Simulation summary

compound	space group	case	expt.	method	theoretical band gap [eV]
hexagonal Sr2Zn2GeSn (11-20) surface	P-6m2, no. 187	film thickness 6.7 Å	-	DFT-PBEsol	0.00
RuCo6	R-3	-	-	hybrid DFT (HSE06)	0.00
orthorhombic BaScAgS2Se (110) surface	Cmcm, no. 63	film thickness 7.7 Å	-	vdW-DF-C09	1.92
LaZn2GaAl	-	slab model of the (100) surface, film thickness ca. 10 Å, Miller indices {100} in the underlying tetragonal lattice, In substitution at the outermost Al positions	-	hybrid DFT (HSE06)	0.00
tetragonal RhPt (001) surface	P4/nmm, no. 129	film thickness 7.7 Å	-	hybrid DFT (HSE06)	0.00
orthorhombic Li4CuNBr2 (100) surface	Immm, no. 71	film thickness 7.3 Å	-	WC	0.69
tetragonal Pd2Si (dipalladium silicide)	P4/nmm, no. 129	(100) face, film thickness 9.3 Å	bulk Pd2Si (P-62m): band gap 0 eV (a metal, no gap)	DFT-PBEsol	0.00
monoclinic ordered WS1.5Te0.5	C2/m, no. 12	two-dimensional crystal, 2-layer	-	HISS	1.54